First-principles data

We ran HSE06 hybrid DFT on the (1 0 0) face of FeLaBaO₄ (#107) (5.6-Å-thick slab) and found that its calculated energy gap is 1.88 eV. In the lab, undoped ZnGeAs2 (chalcopyrite, I-42d) shows a band gap of 1.15 eV (300 K). We ran HSE06 hybrid DFT on a substitutional Bi impurity at the As site in chalcopyrite ZnGeAs₂ (site fraction 1/16) and found that its calculated maximum gap around the Fermi energy is 0.830 eV and its calculated occupied-unoccupied gap is 0.830 eV.